DFT results

bare W(110), Ru atom (bonded to 7 C, and to 3 W of the surface) of intact adsorbed (2,4-dimethylpentadienyl)(ethylcyclopentadienyl)ruthenium, coverage 0.88 per nm² by RPBE ΔSCF on r²SCAN+rVV10 geometries (remark: not checked against measurements; partly dissociated, with a bond stretched by over 18%; less sure for a transition metal in a compound) → core-level Ru 3d5/2 binding-energy shift (relative to Ru bonded to 10 C in gaseous Ru(EtCp)(dmpd), after adding the adsorbate-free surface's work function) -0.89 eV
AlN in the flat-layer P6_3/mmc-type hexagonal structure (planarity imposed), with Mg on 16.7% and Si on 16.7% of cation sites, epitaxially strained to the (0001) plane of the wurtzite phase at -2% biaxial strain, single Al32Mg8Si8N48 SQS by r²SCAN+rVV10 → effective coordination number of N 3.3, mean bond length of nitrogen atoms 1.777 Å
beta-gallium oxide [C2/m], Hf(Ga)–Mg(Ga), q = 0, 6-fold coordinated Ga site, host Ga–O bond lengths 1.94–2.07 Å by DFT-r2SCAN (remark: such values missed their lab check) → initial-state O 1s core-level shift ΔEB with respect to the perfect crystal for the atom at 3.3 Å from the defect centre -0.75 eV, initial-state O 1s core-level binding-energy shift relative to the perfect crystal (single atom 3.4 Å from the defect center, lower value of the 2 inequivalent sites at that distance) -0.48 eV, O 1s BE(defective) − BE(pristine), initial state only, single atom, higher-valued of 2 kinds of site at 3.4 Å from the defect centre 0.27 eV, initial-state O 1s core-level shift ΔEB with respect to the perfect crystal for the atom at 3.5 Å from the defect centre 0.08 eV
Be-Sn co-doped wurtzite AlN with 12.5% Be and 12.5% Sn on the cation sites, unstressed, one Al36Be6Sn6N48 SQS, uniform polarity inversion across the flat-layer hexagonal state by DFT (LDA) (remark: not checked against measurements) → switching barrier Eb 250.6 meV per formula unit, total energy change on polarization reversal with the dopant configuration frozen -2.4 meV per formula unit, half the switched polarization along c 134.7 μC cm⁻²
TiO2(001) (anatase, hydroxylated, terminal OH at 4.7 nm⁻²), surface Ti atom (bonded to 5 O, and to O of the adsorbate; 1.5 Å below the adsorbate-free surface's top heavy atom) beside the adsorbed product of the step O-Ti(OtBu)3* + H2O → O-Ti(OH)(OtBu)2* + tBuOH (earlier: Ti(OtBu)4 binds at O-H and loses OtBu as tBuOH), adsorbed at a surface density of 0.78 × 10¹⁴ per cm² by HSE06 ΔSCF on r²SCAN+rVV10 geometries (remark: its lab check passed, but had no case like this; the real surface's full reconstruction is left out; the product may have lower forms; less sure for a transition metal in a compound) → Ti 2p3/2 relative binding energy (substrate line set to zero) -0.13 eV
AlN (aluminum nitride), Hf(Al)–O(N), charge +1, spin 1/2, about C1 symmetry, nucleus: Al with 4 N at 1.88 to 1.90 Å, 5.32 Å from the atom with the most spin by r²SCAN on HSE06 geometries (remark: the isotropic part lacks core polarization) → isotropic ²⁷Al HFCC 27.3 MHz, axial part b of the aluminum-27 hyperfine interaction (A∥ = A_iso + 2b) 1.76 MHz
RhAl (rhodium aluminide) [Pm-3m], vacancy-assisted Sn migration, begun from Sn on an Rh site and an Rh vacancy, lowest pair configuration with Sn relocated to an Al site by PBEsol on r²SCAN geometries (remark: not checked against measurements; may not be converged with the cell's size; the host rearranges differently round the pair and the lone vacancy) → Eb(solute–vacancy), with Eb > 0 for attraction 0.52 eV
V_O complex with 2 N replacing 2 neighboring O, near the a-HfO2/a-InGa3Zn2O8 interface, z = 0.2 Å into amorphous HfO2, with z = 0 at interface 1 by HISS (remark: one site in one model; includes a wider rearrangement of the stack; the defect moves or rebonds away from this site; a nearby site is lower; a lower state of another sort isn't counted; the same calculation in HSE06 missed its lab check) → Fermi level above the amorphous InGa3Zn2O8 VBM at which charge states +5 and +3 have equal formation energy 1.68 eV